First-principles data

1. alpha-Al2O3 (R-3c), Si on Al's site next to Si on Al's site, charge -2, C3 symmetry, local vibrational mode: the 2nd highest of 2: PBEsol at r²SCAN's lattice (remark: its lab check passed, but had no case like this; may lie within the host's longitudinal optical band) ω_harm 898 cm⁻¹
2. zincblende Si₀.₅Ge₀.₅, complex formed by Si-site Sb and Si-site B, an ordered alloy, charge 0, Cs symmetry, local vibrational mode: the 2nd highest of 3: RPBE at r²SCAN's lattice ω_harm (64-site cell, 1 k-point) 567 cm⁻¹
3. bare GaAs(110), band of the symmetric C-H stretch of CH3 bonded to Si (3 modes per cell) at the reacting site after the step SiMe3(NMe2) → SiMe3* + NMe2*, 1.4 nm² cell: rev-vdW-DF2 (remark: the product may have lower forms) intensity-weighted band centre (harmonic) 2912 cm⁻¹
4. Mo(110)-(2×1)-O with O in threefold hollows at half-monolayer coverage, band of the up-and-down vibration of H bonded to three Mo (mixed with the in-plane vibration of H bonded to three Mo; one mode per cell) at the reacting site after the step H2O → OH* + H* (H2O dissociates at a bond to H), 1.1 nm² surface cell: rev-vdW-DF2 (remark: such values missed their lab check in r2SCAN+rVV10; the product may have lower forms) harmonic vibrational wavenumber ν̃ 1353 cm⁻¹
5. α-cristobalite SiO2(101) with 4.9 single silanols per nm², band of the antisymmetric deformation of CH3 bonded to O (6 modes per cell) at the reacting site before the step O-Hf(OMe)3* → O-HfH(OMe)2* + H2C=O (earlier: Hf(OMe)4 monomer binds at O-H and loses OMe as MeOH), 1.6 nm² cell: r²SCAN+rVV10 (remark: such values missed their lab check in r2SCAN+rVV10) intensity-weighted band centre (harmonic) 1487 cm⁻¹, harmonic wavenumber after deuteration (H → D) 1072 cm⁻¹
6. wurtzite gallium mononitride (P6₃mc), complex formed by Ga-site B and Ga-site B, charge +1, C1 symmetry, local vibrational mode: the 4th highest of 13 found about its light atoms: DFT (r2SCAN) (remark: further local modes may be missing) ω_harm 800 cm⁻¹, harmonic vibrational wavenumber after ¹¹B → ¹⁰B substitution at both B sites of the defect 826 cm⁻¹
7. β-Si3N4(0001) with 6.0 NH2 and 6.0 NH per nm², loss peak (mostly the scissor of NH2 bonded to Si) in the infrared difference spectrum (after less before, reacting groups only, field normal to the surface, 20 cm-1 line width) of the step N-H* + B2H6 → N-B2H5* + H2, 1.5 nm² cell: r²SCAN+rVV10 (remark: such values missed their lab check in r2SCAN+rVV10; the product may have lower forms) harmonic vibrational wavenumber ν̃ 1528 cm⁻¹
8. bare (100) facet of MgO, band of the C-H stretch of CH3 bonded to N (the 3rd highest in wavenumber of 3 such; 2 modes per cell) at the reacting site after the step SiMe3(NMe2) → SiMe3* + NMe2*, 1.4 nm² surface cell: HSE06-D3(BJ) (remark: such values missed their lab check in r2SCAN+rVV10; the product may have lower forms) intensity-weighted band centre (harmonic) 2759 cm⁻¹
9. w-aluminium nitride, complex formed by Al-site Si and Al-site Si, charge 0, C1 but nearly Cs symmetry, local vibrational mode: the 2nd highest of 2, mostly of atoms other than the defect's Si and Si, in a phonon gap: DFT (r2SCAN) (remark: its lab check passed, but had no case like this) ω_harm 606 cm⁻¹, harmonic frequency with ³⁰Si replacing ²⁸Si at both Si sites of the defect 605 cm⁻¹
10. bare hexagonal La2O3(0001), band of the antisymmetric La-O stretch of O bonded to three La and Si (2 modes per cell) at the reacting site after the step SiMe3(NMe2) → SiMe3* + NMe2*, 1.2 nm² cell: DFT-PBEsol (remark: such values missed their lab check in r2SCAN+rVV10; the product may have lower forms; less sure, as it couples to atoms that were held) intensity-weighted band centre (harmonic) 333 cm⁻¹
11. Ge(100)-(2×1):H with one H bonded to each Ge of every dimer, band of the Hf-N stretch of N bonded to two C and Hf (mixed with the N-C stretch of CH2 bonded to C and N; the lower in wavenumber of 2 such; one mode per cell) at the reacting site after the step Ge-H* + Hf(NEtMe)4 → Ge-Hf(NEtMe)3* + HNEtMe, 1.3 nm² surface cell: DFT-PBEsol (remark: the product may have lower forms) harmonic vibrational wavenumber ν̃ 498 cm⁻¹
12. bixbyite indium sesquioxide (Ia3̄), complex formed by O-site N and In-site Mo, charge +1, C1 symmetry, local vibrational mode: the highest of 2, mainly a stretch of Mo-N: RPBE at r²SCAN's lattice (remark: its lab check passed, but had no case like this) ω_harm 833 cm⁻¹
13. ZB indium monophosphide, complex formed by P-site N and In-site Be, charge +2, Cs symmetry, further mode above the host's phonon bands: the 4th highest of 4, largest on a P with 4 In as neighbours: DFT (r2SCAN) ω_harm 350 cm⁻¹
14. cubic boron monoarsenide (F4̄3m), complex formed by a vacancy on the B sublattice and As-site C, charge 0, C3v symmetry, local vibrational mode: the 3rd highest of 5, mostly of atoms other than the defect's C, 2-fold degenerate, in a phonon gap: HSE06 at r²SCAN's lattice (remark: its lab check passed, but had no case like this; another spin is lower in r2SCAN) ω_harm (64-site cell, 1 k-point) 546 cm⁻¹
15. clean (0001) surface of ruthenium, band of the symmetric N-C stretch of CH3 bonded to N (4 modes per cell) at the reacting site after the step Ti(NMe2)4 → Ti(NMe2)3* + NMe2*, 1.0 nm² surface cell: DFT-PBEsol (remark: such values missed their lab check in r2SCAN+rVV10; the product may have lower forms) intensity-weighted band centre (harmonic) 946 cm⁻¹
16. aminated monoclinic HfO₂(001) with 3.8 bridging NH₂ and 3.8 bridging OH per nm², band of the Mo-O stretch of O bonded to Mo (one mode per cell) at the reacting site after the step N-H* + MoO2Cl2 → N-MoO2Cl* + HCl, 1.1 nm² surface cell: DFT-PBEsol (remark: such values missed their lab check in r2SCAN+rVV10; the product may have lower forms) harmonic vibrational wavenumber ν̃ 999 cm⁻¹
17. wurtzite ZnO (P63mc), Mg on Zn's site next to Si on Zn's site, charge +2, Cs symmetry, local vibrational mode: the 5th highest of 9 found about its light atoms: DFT (r2SCAN) (remark: its lab check passed, but had no case like this; further local modes may be missing; may lie within the host's longitudinal optical band) ω_harm 597 cm⁻¹, vibrational frequency in the harmonic approximation with magnesium-26 rather than magnesium-24 in the defect center 591 cm⁻¹
18. amorphous InGaZnO₄ surface model (OH coverage = 6.9 nm⁻²), band of the W-O stretch of OH bonded to Ga and W (mixed with the bend of OH bonded to Ga and In; one mode per cell) at the reacting site before the step O-H* + O-WF5* → (O)2WF4* + HF (earlier: WF6 binds at O-H and loses F as HF), 1.2 nm² surface cell: rev-vdW-DF2 (remark: such values missed their lab check in r2SCAN+rVV10; one small patch, and a learned potential made the glass) harmonic vibrational wavenumber ν̃ 470 cm⁻¹
19. rutile GeO2 (P42/mnm), Ga on Ge's site next to N on O's site, charge +4, C1 symmetry, local vibrational mode: the highest of 2 found about its light atoms, mainly a stretch of O-N: RPBE at r²SCAN's lattice (remark: its lab check passed, but had no case like this) ω_harm 1232 cm⁻¹
20. h-boron nitride (P6₃/mmc), complex formed by an interstitial H atom and B-site Be, at the measured lattice, charge 0, Cs symmetry, local vibrational mode: the only one, mainly a stretch of N-H: DFT (r2SCAN) ω_harm 3301 cm⁻¹, harmonic frequency with the defect's H replaced by D 2409 cm⁻¹, harmonic LVM frequency for ¹⁵N instead of ¹⁴N at one nitrogen located 1.03 Å from the defect hydrogen 3294 cm⁻¹
21. In₀.₅Ga₀.₅P(001)(2×2)-H, band of the P-Zn stretch of Zn bonded to C and P (mixed with the motion of the slab's own bonds; one mode per cell) at the reacting site after the step Zn(CH3)2(g) + H* → ZnCH3* + CH4(g) (at a surface P atom; with one H on each dimer), 1.3 nm² surface cell: r²SCAN+rVV10 (remark: the product may have lower forms) harmonic vibrational wavenumber ν̃ 387 cm⁻¹, harmonic wavenumber after deuteration (H → D) 383 cm⁻¹
22. clean (111) surface of rhodium, band of the antisymmetric C-H stretch of CH3 bonded to two Rh (one mode per cell) at the reacting site after the step OMe* → O* + CH3* (earlier: OMe is adsorbed alone), 1.0 nm² surface cell: DFT-PBEsol (remark: such values missed their lab check in r2SCAN+rVV10; the product may have lower forms) harmonic vibrational wavenumber ν̃ 3004 cm⁻¹
23. (2×2)-O/Ir(111), 0.25 ML in fcc hollow sites, band of the bend of CH bonded to two C and Ir (mixed with the C-C stretch of CH bonded to two C and Ir; the 2nd highest in wavenumber of 6 such; one mode per cell) at the reacting site after the step RuCp2 → Ru(C5H5)* + C5H5*, 1.0 nm² surface cell: r²SCAN+rVV10 (remark: such values missed their lab check in r2SCAN+rVV10; the product may have lower forms) harmonic vibrational wavenumber ν̃ 1333 cm⁻¹
24. 4H-SiC (P63mc), P on Si's site next to interstitial N, 4H polytype, charge +1, C1 symmetry, local vibrational mode: the 4th highest of 4, in a phonon gap: DFT (r2SCAN) (remark: its lab check passed, but had no case like this) ω_harm 673 cm⁻¹, localised-mode wavenumber in the harmonic approximation for ¹⁵N rather than ¹⁴N on the defect's N site 670 cm⁻¹
25. CuAu-I ordered InGaAs2 (P-4m2), Be on Ga's site next to S on As's site, In and Ga in alternate (001) planes (the real alloy is mostly random), charge 0, Cs symmetry, local vibrational mode: the 2nd highest of 3: HSE06 at r²SCAN's lattice ω_harm (64-site cell, 1 k-point) 432 cm⁻¹
26. Si₀.₇₅Ge₀.₂₅(001)(2×1) with chemisorbed H on all spectator sites, band of the symmetric Si-H stretch of SiH3 bonded to Si (2 modes per cell) at the reacting site after the step Si2H6(g) → SiH3* + SiH3* (at the two atoms of one dimer (bare Si and bare Si)), 2.4 nm² surface cell: rev-vdW-DF2 (remark: the product may have lower forms) intensity-weighted band centre (harmonic) 2122 cm⁻¹
27. HfZrO4 (Pc), W on Hf's site next to interstitial H, polar orthorhombic phase, Hf and Zr in alternate (001) planes, charge -2, C1 symmetry, local vibrational mode: the 2nd highest of 3: DFT (r2SCAN) ω_harm 1334 cm⁻¹, harmonic frequency with the defect's H replaced by D 965 cm⁻¹
28. clean (110) surface of tungsten, band of the antisymmetric W-O stretch of O bonded to Mo and two W (one mode per cell) at the reacting site before the step MoO2Cl* → MoO2* + Cl* (earlier: MoO2Cl2 dissociates at its bond to Cl), 1.1 nm² surface cell: DFT-PBEsol (remark: such values missed their lab check in r2SCAN+rVV10; other bonds also changed, which the equation doesn't show) harmonic vibrational wavenumber ν̃ 326 cm⁻¹
29. zinc-blende ZnS(110), with one H2S for each top Zn, a third of them split into SH and H, band of the antisymmetric deformation of CH3 bonded to Si (6 modes per cell) at the reacting site after the step S-H* + SiMe3(NMe2) → S-SiMe3* + HNMe2, 1.2 nm² cell: DFT-PBEsol (remark: the product may have lower forms) intensity-weighted band centre (harmonic) 1373 cm⁻¹
30. hafnon (hafnium(IV) silicate), complex formed by a vacancy on the Hf sublattice and O-site F, charge -1, C1 symmetry, local vibrational mode: the 3rd highest of 3 found about its light atoms, in a phonon gap: DFT (r2SCAN) (remark: its lab check passed, but had no case like this; may lie within the host's longitudinal optical band) ω_harm 715 cm⁻¹, harmonic vibrational frequency with ¹⁸O substituted for ¹⁶O at the defect O atom 707 cm⁻¹
31. monoclinic zirconium oxide (P2₁/c), O-site N, charge +2, at a 3-fold site of O, C1 symmetry, local vibrational mode: the only one, mainly a stretch of O-N: RPBE at r²SCAN's lattice (remark: its lab check passed, but had no case like this) ω_harm 980 cm⁻¹